Calculated properties

r2SCAN predicts that an O atom (bonded to 2 In, 1 Ga and 1 Zn; 3.71 Å from the defect) at an O vacancy holding one H (charge -1; as H on metal; the missing O was bonded to 1 In and 2 Ga; nearest metals Ga at 1.9 Å, In at 2.5 Å, Ga at 2.7 Å, In at 3.0 Å and In at 3.6 Å) in a-In–Ga–Zn–O with cation ratio In:Ga:Zn = 1:2:1 (remark: such values missed their lab check; a learned potential made the glass; metals trap two of the electrons, and in HSE06 such forms are almost never as stable as charge +1; includes a lasting rearrangement of the glass) has a ¹⁷O quadrupolar coupling constant C_Q of 2.68 MHz and a quadrupolar asymmetry of 0.41. r2SCAN predicts that an O atom (bonded to 1 In, 2 Ga and 1 Zn at 1.91 to 2.23 Å) in amorphous phase of InGaZnO$_{4}$ (3 K/ps quench) (pristine structure from quench run 1) (remark: such values missed their lab check; a learned potential made the glass) has a ¹⁷O quadrupolar coupling constant C_Q of -2.88 MHz and a quadrupolar asymmetry of 0.80. LAK on r²SCAN geometries gives an O atom (bonded to 3 In and 1 Ga; 3.11 Å from the defect) at interstitial H (charge -1; as a hydroxyl; nearest metals In at 2.5 Å, Zn at 2.6 Å, In at 2.7 Å, In at 2.7 Å and In at 3.0 Å) in a-In–Ga–Zn–O with cation ratio In:Ga:Zn = 4:1:1 (remark: such values missed their lab check; a learned potential made the glass; it may ionize in a larger cell; metals trap two of the electrons, and in HSE06 such forms are almost never as stable as charge +1) a ¹⁷O quadrupolar coupling constant C_Q of 1.49 MHz. HSE06 on r²SCAN geometries gives an O atom (bonded to 1 In and 2 Ga; 3.99 Å from the defect) at an O vacancy holding one H (charge +1; as H on metal; the missing O was bonded to 2 In, 1 Ga and 1 Zn; nearest metals In at 2.1 Å, In at 2.2 Å, Ga at 2.2 Å, Zn at 2.6 Å and Zn at 3.6 Å) in a-In–Ga–Zn–O with cation ratio In:Ga:Zn = 1:3:2 (remark: such values missed their lab check; a learned potential made the glass) a ¹⁷O quadrupolar coupling constant C_Q of 4.66 MHz.